First-principles data

* alpha-quartz silica (P3221, No. 154), C(O)-Ge(Si) pair, charge 0, spin 1, about C1 symmetry, nucleus: O with 1 Si at 1.60 Å and 1 Ge at 1.74 Å, 2.93 Å from the atom with the most spin: r2SCAN on HSE06 geometries quadrupole coupling eQVzz/h of ¹⁷O -5.90 MHz, net spin on the atom (in its Voronoi cell) 0.017 electrons
* underdense amorphous InGaZnO4 of density 4.75 g/cm³, O atom (bonded to 2 In and 1 Zn; 3.26 Å from the defect) at an O vacancy (charge 0; the missing O was bonded to 3 In; nearest metals In at 1.9 Å, In at 2.1 Å, In at 2.4 Å, Ga at 3.3 Å and Ga at 3.6 Å): r2SCAN (remark: such values missed their lab check; a learned potential made the glass) quadrupole coupling C_Q of ¹⁷O 5.71 MHz, field-gradient asymmetry η 0.53
* H-terminated Si(001)-2×1 (except at the reaction site), reaction Ga(C2H5)2* → GaH(C2H5)* + C2H4(g) (β-hydride elimination; the group's β H atom goes to the Ga atom that bore the alkyl) at the two atoms of one dimer (Si-Ga(C2H5)2 and Si-H), 2.36 nm² cell: HSE06-D3(BJ)//r2SCAN+rVV10 (remark: not checked against measurements) reaction energy (to the separated products) 1.56 eV
* bare monoclinic HfO2(-111), reacted SiH2(NHtBu)2 (split into C4H12NSi (on Hf and O) and C4H10N (on Hf)), coverage 0.76 per nm²: r2SCAN on r2SCAN+rVV10 geometries (remark: other products may be lower) shift of the vacuum level by the adsorbate (relative to the adsorbate-free surface) -1.04 eV
* tin at the Σ9 (221)[1-10] symmetric tilt grain boundary in bcc molybdenum, substituting for Mo 0.8 Å from the boundary plane, one solute atom per 0.89 nm²: r2SCAN (remark: this method missed its lab check) segregation energy from a substitutional site in bulk Mo (negative if bound) -0.70 eV
* reaction Ru(C6H6)(chd)* → Ru(cyclo[CH2CHCHCHCHCH])(C6H6)* + H* on Ru(0001) precovered with 7.5 H per nm², 1.59 nm² cell, chd: 1,3-cyclohexadiene: RPBE//rev-vdW-DF2 (remark: any barrier to entering the layer is left out) energy of the transition state relative to the gas-phase reactant 1.25 eV